With HSE06, we obtain for chalcopyrite CuInTe₂ (remark: doubtful: it includes the strain energy of another functional's geometry) a formation energy from the elements of -0.43 eV/atom. As measured, it has a formation enthalpy of -107.1 kJ/mol.